MS1 gives La6Ga2NO [Fm-3m] a density of states within about 0.4 eV of the Fermi level of 0.543 states/eV per atom.
r2SCAN predicts that the (110) surface of HfFe2F8 [No. 121] (3.5 Å thick) (remark: doubtful: the run may have ended in a false, metastable or unconverged electronic or spin state) has an electron affinity of 5.79 eV.
r2SCAN gives a neutral Pt vacancy (next to 10 Ag and 2 Pt) in Pt2Ag3 [P2/m] (40-atom cell) a density of states within about 0.4 eV of the Fermi level of 0.439 states/eV per atom.
MACE-MPA-0 (machine-learned potential) gives ordered Sn1.25Ge0.25Si1.5C [No. 42] (remark: doubtful: it relaxed to a cell whose proportions differ from the given one's by over 8%) a formation energy of 0.45 eV/atom.